First-principles data

Q: What does hybrid DFT (HSE06) give for NbVAl6 [P4/mmm]?
A: The calculated band gap is 0.00 eV.

Task: estimate the DFT (r2SCAN) result for enargite-type Cu3PS4 (-1% biaxial strain parallel to (010)).
Answer: calculated band gap 1.42 eV

Task: estimate the hybrid DFT (HSE06) result for wurtzite Si0.5Ge0.5 [P63mc].
Answer: calculated band gap 1.01 eV
Measurements on Si0.5Ge0.5 (alloy, amorphous) find an optical gap of 1.43 eV (film, hydrogenated a-Si,Ge:H, about 50 at.% Ge, magnetron sputtered, Tauc plot).

Task: estimate the HSE06+D3 result for trigonal Se [P3121] (+0.75% uniaxial strain along [1-100]).
Answer: calculated band gap 2.12 eV
Experimentally, unstrained Se (P3121) has a band gap of 1.89 eV (300 K).

Task: estimate the hybrid DFT (HSE06) result for AuSb [Cmcm].
Answer: calculated band gap 0.00 eV

Q: What does r2SCAN-L give for Hf2ZrCN2 [I4/mmm]?
A: The calculated band gap is 0.00 eV.

Task: estimate the MS1 result for Ga6P2As3Sb [P3m1].
Answer: calculated band gap 0.00 eV

Q: What does HSEsol give for α-FeSi2 (uniaxial [001] strain of +2%)?
A: The calculated band gap is 0.00 eV.
When unstrained FeSi2 (β, Cmce) is measured, the band gap is 0.85 eV (direct, approximate).

Task: estimate the HISS result for ordered WVS0.5Se3.5 [P3m1].
Answer: calculated band gap 0.00 eV

Task: estimate the rev-vdW-DF2 result for BeS [P-3m1] (on the lattice of BeSe).
Answer: calculated band gap 3.57 eV
Measurements on unstrained BeS (F-43m) find a band gap of 5.5 eV.

Q: What does PBEsol+DMFT give for RuSn2 [I4/mcm] (-1.6% biaxial strain parallel to (100))?
A: The calculated band gap is 0.00 eV.

Task: estimate the HSEsol result for PtNi5 [P-6m2] (-1.5% biaxial strain parallel to (0001)).
Answer: calculated band gap 0.00 eV

Q: What does hybrid DFT (HSE06) give for ordered NaBeP0.5As0.5 [P-6m2]?
A: The calculated band gap is 1.92 eV.

Q: What does LC-ωPBE give for SrCd3S4 [P4/mmm] (on the lattice of SrCa3S4)?
A: The calculated band gap is 5.89 eV.

Q: What does HSE12s give for Ga4C2SSe [I-4]?
A: The calculated band gap is 2.22 eV.

Q: What does DFT (PBEsol) give for MoN2 [P-6m2]?
A: The calculated band gap is 0.98 eV.

Q: What does WC give for Ga2GeTe [I-42d]?
A: The calculated band gap is 0.15 eV.

Task: estimate the PBE0 result for Cd6ZnS2Se5 [R3m].
Answer: calculated band gap 2.22 eV

Task: estimate the hybrid DFT (HSE06) result for CaYIr2Ga [Imm2] (+4.5% [001]/[100] shear strain).
Answer: calculated band gap 0.00 eV

Q: What does HISS give for FeTe [P63/mmc] (fixed PdTe cell)?
A: The calculated band gap is 0.00 eV.

Q: What does hybrid DFT (HSE06) give for PdIn [P213]?
A: The calculated band gap is 0.00 eV.
Experiment gives PdIn (B2, Pm-3m) a band gap of 0 eV (a metal, no gap).

Q: What does r2SCAN+D3(BJ) give for ordered Mg0.5Zn0.5S [I-42d] (P = 4 GPa)?
A: The calculated band gap is 3.65 eV.

Task: estimate the GW (G0W0 from HSE06) result for Cd2ZnSTe2 [Imm2].
Answer: calculated band gap 1.69 eV

Q: What does LAK give for MgZnSe2 [Pmn21] (on the lattice of MgCdSe2)?
A: The calculated band gap is 2.01 eV.